Crystal, Space group, Case, Functional, Remark, Result
Nb3Se2, I4/mmm, -, rVV10, -, ΔE_f -0.56 eV atom⁻¹
TeSe2O6, P21/c, -, r²SCAN, -, average electron effective mass 0.37 m₀
MoRuAl, I4mm, "Hg substituting for Al, 1 in 9", r²SCAN+SOC, -, density of electronic states g(E) within roughly 0.4 eV on either side of the Fermi level 0.520 states/eV per atom
MgZrNi2Bi2, I-42d, -, HSE, -, volume 19.8 Å^3/atom
BaH5O3Br, P4/nmm, "S substitutional on Br, 1 of 4 replaced", vdW-DF2, -, net magnetic moment of the simulation cell (spin only) 1 μ_B; largest on-site spin moment 0.814 μ_B
spinel zinc aluminum selenide, -, -, MACE-MPA-0+D3(BJ) (machine-learned potential), -, polycrystalline longitudinal sound velocity 5.018 km s⁻¹; aggregate shear-wave velocity V_S 2.599 km s⁻¹; θ_D from elastic constants 314.8 K
Ag2AuGaF6, C2/m, -, r²SCAN, -, average electron effective mass 0.94 m₀
La3In2Ga2, C2/m, "(010) face, slab thickness = 10.4 Å", optB88-vdW, -, density of electronic states g(E) within roughly 0.2 eV on either side of the Fermi level 0.973 states/eV per atom
plutonium antimonide, Fm-3m, "(001) face, slab thickness = 9.2 Å", optB86b-vdW, doubtful: it includes the strain energy of another functional's geometry, E_surf 0.89 J/m²
Zr2TiVN4, R3m, "Cr substitutional on vanadium, 1 of 4 replaced", HSE, doubtful: the cell isn't fully relaxed, density of electronic states g(E) within roughly 0.4 eV on either side of the Fermi level 0.258 states/eV per atom; electron spin polarization in an energy window around E_F -4.83 %; net magnetic moment of the simulation cell (spin only) 7.428 μ_B; largest on-site spin moment 2.567 μ_B
Fe2Ir9Ni, P4/mmm, -, mBEEF, -, density of electronic states g(E) within roughly 0.4 eV on either side of the Fermi level 1.103 states/eV per atom
CaAg2GaS4, I-42m, "O substitutional on S, 1 of 16 replaced", MACE-MPA-0 (machine-learned potential), -, substitutional energy -1.38 eV
ScMn3Ni6Cu6, R3, -, r²SCAN, -, total magnetic moment per atom 0.81 μB/atom
ordered Cd0.8Hg0.2Se0.2Te0.8, Cm, "(010) face, slab thickness = 4.5 Å", r²SCAN, -, ionisation energy 5.60 eV
SrCa5Sn10, Amm2, -, r²SCAN, -, volume 29.0 Å^3/atom
hafnium dioxide, Pca21, "(110) face, slab thickness = 3.6 Å", HSE, -, ionisation energy 7.37 eV